Simulation summary

orthorhombic AuIn2LaSi in Imm2 | HSE06 hybrid DFT | formation enthalpy -0.45 eV per atom